Compound & Case & Functional & Remark & Result \\
\hline
antiparallel bilayer of H-WTe2 on SnS2 in AbC BaB stacking & stacking sequence read from the bottom up, capital letters denote anions, lattice-matched by strain & HSE06-D3(BJ) on r2SCAN+rVV10 geometries & not checked against measurements; rough, as the gap is nearly or fully closed; sensitive to the layer spacing, which this method didn't relax & energy relative to AbC AcA stacking 40.99 meV per unit cell \\
antiparallel bilayer of H-WTe2 on ZrS2 with its upper layer shifted 7/12 of the cell's long diagonal from AbC CbC stacking & sites lettered from the bottom, anions in capitals, strained to a common lattice, AbC AcA is at 1/3 & r2SCAN+rVV10 & not checked against measurements; rough, as the gap is nearly or fully closed & energy relative to AbC AcA stacking 31.55 meV per unit cell; interlayer spacing between the facing atomic planes 3.406 Å; electrostatic potential step (vacuum above minus below) 446.7 mV \\